First-principles data

formula  symmetry  functional  result
Sr(NH3)2Cl2  C2/m  r2SCAN+rVV10  Vzz(Sr) -6.30 ×10²¹ V/m²; EFG asymmetry parameter η at the Sr site 0.61; Sr quadrupolar coupling magnitude 46.5 MHz; highest nuclear quadrupole resonance frequency of strontium 7.51 MHz; Vzz(N) -7.17 ×10²¹ V/m²; EFG asymmetry parameter η at the N site 0.04
AlCu3La2  P63/mmc  r²SCAN  Vzz(La) -0.06 ×10²¹ V/m²; EFG asymmetry parameter η at the La site 0.00; La quadrupolar coupling magnitude 0.323 MHz; highest nuclear quadrupole resonance frequency of lanthanum 0.069 MHz; Vzz(Cu) -0.95 ×10²¹ V/m²; EFG asymmetry parameter η at the Cu site 0.37
ReNbCe2N6  P21/c  r²SCAN  Vzz(Nb) -2.91 ×10²¹ V/m²; EFG asymmetry parameter η at the Nb site 0.30; Nb quadrupolar coupling magnitude 22.5 MHz; highest nuclear quadrupole resonance frequency of niobium 3.72 MHz; Vzz(Re) -7.96 ×10²¹ V/m²; EFG asymmetry parameter η at the Re site 0.15
CaY4Bi5  Immm  r2SCAN+rVV10  Vzz(Ca) -0.73 ×10²¹ V/m²; EFG asymmetry parameter η at the Ca site 0.09; Ca quadrupolar coupling magnitude 0.717 MHz; highest nuclear quadrupole resonance frequency of calcium 0.154 MHz
FeNi7Rh2  P-1  r²SCAN  Vzz(Fe) -2.27 ×10²¹ V/m²; EFG asymmetry parameter η at the Fe site 0.34; Vzz(Rh) 1.56 ×10²¹ V/m²; EFG asymmetry parameter η at the Rh site 0.03
NaSi17  Fd-3m  r²SCAN  Vzz(Na) 0.00 ×10²¹ V/m²
FeCoN2  R3m  r²SCAN  Vzz(Co) -2.85 ×10²¹ V/m²; EFG asymmetry parameter η at the Co site 0.02; Co quadrupolar coupling magnitude 28.9 MHz; highest nuclear quadrupole resonance frequency of cobalt 6.20 MHz; Vzz(Fe) 1.60 ×10²¹ V/m²; EFG asymmetry parameter η at the Fe site 0.91
Al3IrSc2  R-3m  r²SCAN  Vzz(Sc) 0.31 ×10²¹ V/m²; EFG asymmetry parameter η at the Sc site 0.00; Sc quadrupolar coupling magnitude 1.64 MHz; highest nuclear quadrupole resonance frequency of scandium 0.351 MHz; Vzz(Al) -1.68 ×10²¹ V/m²; EFG asymmetry parameter η at the Al site 0.10